Calculated properties

Compound	Symmetry	System	Theory	Net spin on the atom (in its Voronoi cell) [electrons]
c-Si	-	complex of a germanium substitutional and a carbon interstitial (Ge_Si–C_i), charge -1, spin 1/2, about Cs symmetry, nucleus: Si with 1 C at 1.80 Å, 2 Si at 2.32 Å and 1 Ge at 2.47 Å, 3.02 Å from the atom with the most spin	PBEsol on HSE06 geometries	0.015
4H-SiC	P63mc	interstitial Ti, 4H polytype, charge +2, spin 1, about C3v symmetry, nucleus: Si with 4 C at 1.84 to 1.97 Å and 1 Ti at 2.52 Å, 2.52 Å from the atom with the most spin, mean of 3 alike	DD-PBE0 on HSE06 geometries	0.028